First-principles data

Formula  Symmetry  System  Theory  Result
orthorhombic As2Si  -  temperature: 300, bands: hse06, carriers: holes, doping: 19  AMSET without the carriers' screening of phonons (r2SCAN's bands fitted to HSE06's, with spin-orbit coupling)  Fröhlich scattering fraction for holes in the impurity-free crystal at 300 K 40 %; inverse hole lifetime due to polar phonons in the impurity-free crystal at 300 K 6.0 per ps; thermoelectric power from AMSET for 10¹⁹ holes/cm³ at 300 K 276 μV/K
Ba3BiN  P63/mmc  -  AMSET without the carriers' screening of phonons (r2SCAN's bands fitted to HSE06's, with spin-orbit coupling)  Fröhlich scattering fraction for holes in the impurity-free crystal at 300 K 99 %; p-type power factor anisotropy at 300 K (AMSET, best-axis peak over worst-axis value at the same doping) 1.7; peak thermoelectric power factor (PF) for holes along the most favorable axis calculated with AMSET at 300 K 4.1 μW/(cm K²); p-type conductivity at p = 10¹⁹ cm⁻³ and 300 K (AMSET) 110 S/cm; μh (p = 10¹⁹ cm⁻³, 300 K, AMSET) 68 cm²/(V s)
monoclinic silver cadmium tin selenide Ag2CdSnSe4  Pc  -  AMSET without the carriers' screening of phonons (r2SCAN's bands fitted to HSE06's, with spin-orbit coupling)  Fröhlich scattering fraction for holes in the impurity-free crystal at 300 K 93 %; p-type power factor anisotropy at 300 K (AMSET, best-axis peak over worst-axis value at the same doping) 1.1; peak thermoelectric power factor (PF) for holes along the most favorable axis calculated with AMSET at 300 K 6.4 μW/(cm K²); p-type conductivity at p = 10¹⁹ cm⁻³ and 300 K (AMSET) 33 S/cm; μh (p = 10¹⁹ cm⁻³, 300 K, AMSET) 21 cm²/(V s)
orthorhombic Au3Bi2PbPt2Sc5Sn2  Imm2  -  AMSET without the carriers' screening of phonons (r2SCAN's bands fitted to HSE06's, with spin-orbit coupling)  Fröhlich scattering fraction for holes in the impurity-free crystal at 300 K 90 %; p-type power factor anisotropy at 300 K (AMSET, best-axis peak over worst-axis value at the same doping) 1.1; peak thermoelectric power factor (PF) for holes along the most favorable axis calculated with AMSET at 300 K 65.2 μW/(cm K²); p-type conductivity at p = 10¹⁹ cm⁻³ and 300 K (AMSET) 584 S/cm; μh (p = 10¹⁹ cm⁻³, 300 K, AMSET) 365 cm²/(V s)
orthorhombic barium copper tin selenide BaCu2SnSe4  Ama2  -  AMSET without the carriers' screening of phonons (r2SCAN's bands fitted to HSE06's, with spin-orbit coupling)  Fröhlich scattering fraction for holes in the impurity-free crystal at 300 K 99 %; p-type power factor anisotropy at 300 K (AMSET, best-axis peak over worst-axis value at the same doping) 1.6; peak thermoelectric power factor (PF) for holes along the most favorable axis calculated with AMSET at 300 K 9.3 μW/(cm K²); p-type conductivity at p = 10¹⁹ cm⁻³ and 300 K (AMSET) 38 S/cm; μh (p = 10¹⁹ cm⁻³, 300 K, AMSET) 24 cm²/(V s)
hexagonal GaN  -  -  AMSET (r2SCAN's bands fitted to HSE06's, with spin-orbit coupling)  Fröhlich scattering fraction for holes in the impurity-free crystal at 300 K 73 %; p-type power factor anisotropy at 300 K (AMSET, best-axis peak over worst-axis value at the same doping) 1.0; peak thermoelectric power factor (PF) for holes along the most favorable axis calculated with AMSET at 300 K 29.4 μW/(cm K²); p-type conductivity at p = 10¹⁹ cm⁻³ and 300 K (AMSET) 56 S/cm; μh (p = 10¹⁹ cm⁻³, 300 K, AMSET) 35 cm²/(V s)
rhombohedral Bi2Te3  R-3m  temperature: 300, bands: hse06, carriers: holes, doping: 19  AMSET without the carriers' screening of phonons (r2SCAN's bands fitted to HSE06's, with spin-orbit coupling)  Fröhlich scattering fraction for holes in the impurity-free crystal at 300 K 87 %; inverse hole lifetime due to polar phonons in the impurity-free crystal at 300 K 42.3 per ps; p-type conductivity at p = 10¹⁹ cm⁻³ and 300 K (AMSET) 286 S/cm; thermoelectric power from AMSET for 10¹⁹ holes/cm³ at 300 K 216 μV/K
tetragonal magnesium mercury cadmium telluride MgHg2CdTe4  I-42m  -  AMSET without the carriers' screening of phonons (r2SCAN's bands fitted to HSE06's, with spin-orbit coupling)  Fröhlich scattering fraction for holes in the impurity-free crystal at 300 K 97 %; p-type power factor anisotropy at 300 K (AMSET, best-axis peak over worst-axis value at the same doping) 1.1; peak thermoelectric power factor (PF) for holes along the most favorable axis calculated with AMSET at 300 K 7.0 μW/(cm K²); p-type conductivity at p = 10¹⁹ cm⁻³ and 300 K (AMSET) 49 S/cm; μh (p = 10¹⁹ cm⁻³, 300 K, AMSET) 30 cm²/(V s)